DFT results

With DFT (r2SCAN), we obtain for Cu₂FeGeS₄ (space group I4̄, No. 82) a Ge 4p orbital occupancy per atom of 2.2, a S 3p orbital occupancy per atom of 4.8 and a centroid of the occupied S 3p PDOS (E_VBM = 0) of -4.33 eV.
With DFT (r2SCAN), we obtain for Sr₃Ag₂In₉ (space group Immm, No. 71) an Ag 4d orbital occupancy per atom of 9.8, a centre of gravity of the occupied Ag 4d states with respect to the Fermi energy of -5.15 eV, an In 5s orbital occupancy per atom of 1.2, a centre of gravity of the occupied In 5s states with respect to the Fermi energy of -5.86 eV, an In 5p orbital occupancy per atom of 2.4 and a centre of gravity of the occupied In 5p states with respect to the Fermi energy of -2.77 eV.
Calculations on SrPdZn₂ (space group Cmcm, No. 63) with DFT (r2SCAN) yield a Pd 4d orbital occupancy per atom of 9.7, a centre of gravity of the occupied Pd 4d states with respect to the Fermi energy of -3.29 eV, a Zn 3d orbital occupancy per atom of 10 and a centre of gravity of the occupied Zn 3d states with respect to the Fermi energy of -7.35 eV.
Calculations on Y3Ru4Ga4 (space group I-43m) with DFT (r2SCAN) yield a Ga 4p orbital occupancy per atom of 2.2 and a centre of gravity of the occupied Ga 4p states with respect to the Fermi energy of -2.68 eV.